Simulation summary

PbAgLa2 in Fm-3m, #225; HSE; calculated E_gap 0.0 eV
Ta2YLaO8 in Cm, #8, superlattice with 2/2 periodicity; GW (G0W0 from r2SCAN); calculated E_gap 5.2 eV